Simulation summary

Ni5Sn (Cmmm) was studied in MACE-MPA-0 (machine-learned potential), where its E_form equals -0.09 eV per atom.
NbPd3Zn2 (P4/mmm) was studied in PBEsol, where its near-Fermi-level density of states (DOS, window half-width ≈ 0.2 eV) equals 0.394 states/eV per atom.
NaLaCo4O8 (F-43m) was studied in r²SCAN, where its calculated smallest direct gap equals 1.788 eV.
Within r2SCAN-L, AgMg2Ni (Fm-3m) is found to have a near-Fermi-level density of states (DOS, window half-width ≈ 0.2 eV) of 0.439 states/eV per atom and a Fermi-surface average of v_F of 7.770 10⁵ m/s.
AgCo4Ti5 (P4/mmm) (uniaxial [110] strain of +1.5%) was studied in PBEsol (remark: doubtful), where its near-Fermi-level density of states (DOS, window half-width ≈ 0.2 eV) equals 1.210 states/eV per atom, its max. atomic spin moment m_s equals 0.608 μ_B and its energy difference ΔE with respect to the unstrained lattice equals 1.172 meV/atom.
Within PBEsol, Cu2NbTi3 (P4/mmm) is found to have a near-Fermi-level density of states (DOS, window half-width ≈ 0.2 eV) of 1.476 states/eV per atom, a stiffness matrix element C11 of 148.0 GPa, a stiffness matrix element C12 of 152.6 GPa, a stiffness matrix element C13 of 129.9 GPa, a stiffness matrix element C33 of 134.6 GPa and a stiffness matrix element C44 of 61.68 GPa.
Within PBEsol, Al2C2Ta (C2/m) (Immm-ordered) is found to have a near-Fermi-level density of states (DOS, window half-width ≈ 0.4 eV) of 0.410 states/eV per atom and a relative energy E_rel (reference: C2/c ordering) of 53.98 meV/atom.
Within HSE06, orthorhombic perovskite strontium molybdenum trioxide (Imma) (ε = +1.5% along [001], all other strain components zero) is found to have a calculated band gap E_g of 0.00 eV.